| formula | system | method | remark | ionization potential (IP) [eV] |
|---|---|---|---|---|
| CrGeTe3 | isolated sheet, biaxially strained in plane by +1.2% | LDA | - | 5.25 |
| Mg2SiSe6S | isolated sheet | revPBE | doubtful | 5.94 |
| Sn2NBr | isolated sheet | WC | - | 5.58 |
| Cr2F3Cl3 | isolated sheet | PBE | doubtful | 6.31 |
| PbPTe3 | sheet | HSE06@PBE | - | 5.24 |
| GaTe | isolated sheet, in the unit cell of GaSe | r²SCAN | - | 4.67 |
| ScGe2SbS5 | isolated sheet | PBEsol | doubtful | 6.52 |
| ordered GeTe0.75S0.25 | isolated sheet, biaxially strained in plane by +1.6% | MS2 | - | 4.61 |
| ordered SnSe1.5S0.5 | isolated sheet | PW91 | - | 6.20 |
| ordered Sn0.5Ge0.5Se2 | isolated sheet, biaxially strained in plane by +1.2% | HSEsol | - | 6.42 |
| GaBCO | isolated sheet | HSE06 | doubtful | 6.89 |
| ordered WS1.5Se0.5 | isolated sheet, uniaxially strained in-plane by +0.5%, normal to a shortest lattice vector | r²SCAN | doubtful | 5.50 |